When triclinic C26H26O8 [P-1, no. 2] is calculated with r2SCAN+rVV10, the B/G is 1.83, the longitudinal sound velocity is 3.90 km/s, the shear-wave speed cs is 2.20 km/s, the mean acoustic wave velocity is 2.44 km/s, the Debye temperature is 350 K and the glass limit of κ_lat is 1.1 W/(m·K).

We ran r2SCAN + SOC on BaAg2GeSe2S2 [C2] and found that its Eg (r2SCAN+SOC) is 0.75 eV.

We ran DFT (r2SCAN) on Ti2Pd3Cu4 [C2/m] and found that its mean Ti Bader volume is 9.5 Å^3, its mean Pd Bader volume is 17.1 Å^3 and its mean Cu Bader volume is 12.8 Å^3.

When monoclinic Al8Mo2W [C2/m, no. 12] is calculated with DFT (r2SCAN), the W 5d orbital occupancy per atom is 5.5, the band center ε_5d − EF of occupied W states is -2.60 eV, the Mo 4d orbital occupancy per atom is 5.8, the band center ε_4d − EF of occupied Mo states is -2.05 eV, the Al 3p orbital occupancy per atom is 2.1 and the band center ε_3p − EF of occupied Al states is -4.05 eV.

We ran DFT (r2SCAN) on tetragonal Pd2MgCa2 [P4/mbm, no. 127] and found that its mean Ca Bader volume is 14.3 Å^3, its mean Mg Bader volume is 14.3 Å^3 and its mean Pd Bader volume is 35.4 Å^3.

When TaW5Mo2 [Pbam] is calculated with DFT (r2SCAN), the Ta 5d orbital occupancy per atom is 3.9, the band center ε_5d − EF of occupied Ta states is -2.66 eV, the W 5d orbital occupancy per atom is 4.9, the band center ε_5d − EF of occupied W states is -2.95 eV, the Mo 4d orbital occupancy per atom is 5.2 and the band center ε_4d − EF of occupied Mo states is -2.83 eV.

We ran DFT (r2SCAN) on the 121Sb Mössbauer spectrum of orthorhombic Ba5Sb2O10 [Cmc21, no. 36] and found that its average isomer shift relative to InSb is 7.49 mm/s.

When AgCr5S8 [P21/m] is calculated with r2SCAN shifted to the HSE06 gap, the refractive index n (λ → ∞) is 3.15, the high-frequency relative permittivity is 9.90, the refractive index at 589 nm is 3.90, the Δn (long-wavelength limit) is 0.106, the birefringence at a wavelength of 589 nm is 0.313 and the photon energy at which the direct absorption coefficient reaches 1 μm⁻¹ is 1.57 eV.

When triclinic V9Sr6O2S22 [P-1, no. 2] is calculated with hybrid DFT (HSE06), the computed band-gap energy is 1.02 eV.

When orthorhombic CaNi2O5 [Pmmn, no. 59] is calculated with r2SCAN+U, the G-modulus is 39.0 GPa, the Young's modulus is 103 GPa, the Poisson's ratio is 0.33, the ρ is 3.84 g/cm3, the bulk modulus of elasticity is 94.3 GPa and the A^U is 2.2.

When Zr2AgZn [P4/mmm] is calculated with DFT (r2SCAN), the interband contribution to ε2 at 3 eV is 10 and the interband contribution to ε2 at 5 eV is 7.2.

We ran r2SCAN+U+rVV10 on monoclinic SnFe2I8 [C2/m, no. 12] and found that its mean local plus induced spin moment per Fe atom is 5 μ_B.

We ran r2SCAN+rVV10 on monoclinic ordered ScI1.5Br0.5 [C2/m, no. 12] and found that its b-axis electron effective mass is 0.72 m₀ and its electron effective mass at 2° from the normal to the ab plane is 22 m₀.

When SrFeCoSi2 [I-4m2] is calculated with DFT (r2SCAN), the local magnetic moment on Fe is 1.41 μ_B and the local magnetic moment on Co is -0.75 μ_B.

We ran r2SCAN+rVV10 on triclinic In3Na7Se8 [P-1, no. 2] and found that its computed smallest valence-to-conduction band separation at the same k-point is 1.68 eV.

When K2FeF5 [C2/m] is calculated with hybrid DFT (HSE06), the computed band-gap energy is 5.31 eV.

When orthorhombic Zn8CuPd4 [Pmm2, no. 25] is calculated with DFT (r2SCAN), the mean Pd Bader volume is 17.4 Å^3, the mean Cu Bader volume is 12.7 Å^3 and the mean Zn Bader volume is 12.9 Å^3.

We ran DFT (r2SCAN) on BaCu2Sb2 [I4/mmm] and found that its nearest-neighbour Cu–Sb distance is 2.66 angstrom and its nearest-neighbour Ba–Cu distance is 3.52 angstrom.

When monoclinic RuMg2La2 [C2/c, no. 15] is calculated with DFT (r2SCAN), the worst-axis ρ0λ is 30.6 ×10⁻¹⁶ Ω m².

We ran DFT (r2SCAN) on orthorhombic In4PtCa [Cmcm, no. 63] and found that its unscreened free-electron (Drude) plasma energy is 5.14 eV, its minimum unscreened plasma energy over polarizations is 4.23 eV, its lowest bulk plasmon energy is 11.55 eV, its localized surface plasmon resonance quality factor −ε1/ε2 at 633 nm is 0.39, its fraction of incident sunlight absorbed by an opaque specimen is 32 % and its daylight transmittance of a 10 nm film is 20 %.

We ran DFT (r2SCAN) on monoclinic Cu2Pd5La4 [P2/m, no. 10] and found that its second-order elastic constant C44 is 26.7 GPa, its second-order elastic constant C55 is 22.4 GPa, its second-order elastic constant C66 is 24.4 GPa, its second-order elastic constant C15 is -10.0 GPa, its second-order elastic constant C25 is 1.7 GPa and its second-order elastic constant C35 is -4.2 GPa.

When triclinic FeTi4P6O24 [P-1, no. 2] is calculated with r2SCAN+U, the second-order elastic constant C45 is -5.0 GPa, the second-order elastic constant C46 is -5.0 GPa and the second-order elastic constant C56 is -4.2 GPa.

When tetragonal PtRh6Fe [P4/mmm, no. 123] is calculated with DFT (r2SCAN), the G-modulus is 133 GPa, the Young's modulus is 340 GPa, the Poisson's ratio is 0.28, the ρ is 13.1 g/cm3, the bulk modulus of elasticity is 262 GPa and the A^U is 0.45.

We ran DFT (r2SCAN) on ErNiAl4 [Cmcm] and found that its second-order elastic constant C44 is 58.4 GPa, its second-order elastic constant C55 is 91.1 GPa and its second-order elastic constant C66 is 74.5 GPa.

When Sr2V3O8(OH) [P21/m] is calculated with r2SCAN+U, the electron effective mass m* is 16.00 m₀.

We ran r2SCAN + SOC on monoclinic ordered Ta0.25Nb0.75VO5 [Pm, no. 6] and found that its valence-band spin-splitting energy is 0.00 meV and its conduction band spin-splitting energy is 0.00 meV.

We ran r2SCAN+U on orthorhombic Mo3Sr4O10 [Immm, no. 71] and found that its formation energy per atom is -2.67 eV per atom.

When orthorhombic Au2IrTi2 [Cmmm, no. 65] is calculated with DFT (r2SCAN), the worst-axis ρ0λ is 24.3 ×10⁻¹⁶ Ω m².

We ran DFT (r2SCAN) on Sc3AlO6 [R-3] and found that its Vzz(Sc) is -3.11 ×10²¹ V/m², its quadrupole asymmetry parameter for scandium is 0.37, its modulus of the scandium nuclear quadrupole coupling e²Qq/h is 16.6 MHz and its highest Sc NQR frequency is 3.50 MHz.

When tetragonal AlRh4Mg3 [P4/mmm, no. 123] is calculated with DFT (r2SCAN), the formation energy per atom is -0.67 eV per atom.

When tetragonal Fe2Y2B2CN [P4mm, no. 99] is calculated with DFT (r2SCAN), the computed band-gap energy is 0.00 eV.

When tetragonal Cu2Tl3Cl4F2 [I4/mmm, no. 139] is calculated with DFT (r2SCAN), the nearest-neighbour Cu–F distance is 2.05 angstrom, the nearest-neighbour Cu–Cl distance is 2.37 angstrom, the nearest-neighbour Tl–F distance is 2.53 angstrom and the nearest-neighbour Tl–Cl distance is 3.25 angstrom.